With rev-vdW-DF2, we obtain for the reaction Ir(C2H4)2(Cp)* → Ir(C2H4)2* + (Cp)* on Ir(211) precovered with 7.7 NH per nm² (1.82 nm² surface supercell) a breaking Ir-C bond distance at the TS of 2.83 Å, a modulus of the imaginary harmonic frequency of the transition structure on a rigid slab of 111 1/cm, a Bader charge on the adsorbate in the transition state (net) of -0.54 e and a change in forward activation energy on including zero-point energy of -0.06 eV.